Calculated properties

crystal	system	theory	remark	result
reaction Ru(C2H5)Cp(CO)2* → Ru(cyclo[CCHCHCHCH])(C2H5)(CO)2* + H* on Ru(10-15) precovered with 8.9 NH per nm²	1.69 nm² cell	optB88-vdW//rev-vdW-DF2	the same calculation in rev-vdW-DF2 missed its lab check on clean surfaces' barriers	activation barrier relative to the adsorbed reactant 1.15 eV; energy of the activated complex relative to the reactant in the gas phase -0.40 eV
surface reaction CH2CH(CH2)O_ads → CH2CHCH2_ads + O_ads on single-crystal Mo(321)	-	optB88-vdW//rev-vdW-DF2	the same calculation in rev-vdW-DF2 missed its lab check	activation barrier relative to the adsorbed reactant 0.18 eV
the reaction Ir(cod)(Cp)* → Ir(cyclo[CCHCHCHCH])(cod)* + H* on Ir(211)	cod: 1,5-cyclooctadiene	RPBE//rev-vdW-DF2	the top lies below the separated reactants or products	activation barrier relative to the adsorbed reactant -0.28 eV; energy of the activated complex relative to the reactant in the gas phase -0.20 eV
cyclo[CH2CH2CH2CH2CHCH]* to cyclo[CH2CH2CH2CHCHCH]* + H* over Ru/Si-terminated CsCl-type RuSi(110)	-	optB88-vdW//rev-vdW-DF2	the same calculation in rev-vdW-DF2 missed its lab check	activation barrier relative to the adsorbed reactant 0.94 eV; energy of the activated complex relative to the reactant in the gas phase 0.02 eV
SiH* → H* + Si* on Si-precovered Rh(211) (20.6 Si atoms/nm²)	1.07 nm² cell	optB88-vdW//rev-vdW-DF2	the same calculation in rev-vdW-DF2 missed its lab check on clean surfaces' barriers; the surface itself rearranges; the layer rearranges into a lower form than its reference; the layer has a lower arrangement that the search missed; the barrier may be too high, as the path starts above the reactants' lowest state; counts from the reactant's rearranged layer; the top may be too high, as its layer is in a higher form than the reactant's; a lower path, on which other bonds change too, may exist	activation barrier relative to the adsorbed reactant 1.24 eV
reaction Mo((CH3)3CN)(N(CH3)2)* → Mo((CH3)3CN)* + N(CH3)2* on Si-terminated tetragonal MoSi2(112)	-	r2SCAN+rVV10//rev-vdW-DF2	the same calculation in rev-vdW-DF2 missed its lab check; only an estimate, as no saddle converged	activation barrier relative to the adsorbed reactant 0.92 eV
reaction Ti(CH3)2Cp2* → Ti(CH2)(CH3)Cp2* + H* on Si-terminated C54-TiSi2(111)	-	RPBE//rev-vdW-DF2	the reactant is unbound in this method, so this means little	activation barrier relative to the adsorbed reactant 0.82 eV